- MgCu2SiS4 in Pmn21, Mo substituting for Mg, 1 in 4: AM05 net spin moment of the cell 2 μB, largest spin moment on one atom 1.504 μB
- HgRhF6 in R-3, Au substituting for Hg, 1 in 4: HSE06 net spin moment of the cell 5 μB, largest spin moment on one atom 0.900 μB
- AgZnPO4 in I-4, Sn on the P site, site fraction 1/5: r2SCAN+rVV10 net spin moment of the cell 1 μB, largest spin moment on one atom 0.129 μB
- ferroelectric LiNbO3, P on the O site, site fraction 1/24: PBEsol net spin moment of the cell 1 μB, largest spin moment on one atom 0.389 μB
- TiVMo2O10 in P4, W on the Mo site, site fraction 1/4: r2SCAN net spin moment of the cell 1.999 μB, largest spin moment on one atom 0.951 μB
- In5AlAs3Sb3 in Pm, neutral In on the As site (site 1 of 3), 24-atom host supercell: r2SCAN (remark: doubtful) net spin moment of the cell 0.158 μB, largest spin moment on one atom 0.021 μB
- CdSiP2 in I-42d, Sn substituting for Cd, 1 in 8: MVS (remark: doubtful) net spin moment of the cell 0.455 μB, largest spin moment on one atom 0.064 μB
- elpasolite-type K2LiFeF6 in Fm-3m, neutral K vacancy, 30-atom host supercell: HISS net spin moment of the cell 14 μB
- delafossite CuInO2 in R-3m, Ti on the Cu site, site fraction 1/7: SOGGA (remark: doubtful: the moment doesn't fit the electron count, so bands are partly filled on this k-mesh) net spin moment of the cell 1.89 μB, largest spin moment on one atom 1.133 μB
- PdSi3P4 in I-42m, neutral P vacancy, 32-atom host supercell: HSE06 (remark: doubtful) net spin moment of the cell 0.000 μB, largest spin moment on one atom 0.000 μB
- CrAuF6 in R-3, Ni on the Cr site, site fraction 1/4: PBEsol+U net spin moment of the cell 8 μB, largest spin moment on one atom 2.245 μB
- Rb2CdCl2Br2 in I4/mmm, neutral Rb vacancy, 35-atom cell: r2SCAN net spin moment of the cell 1 μB, largest spin moment on one atom 0.143 μB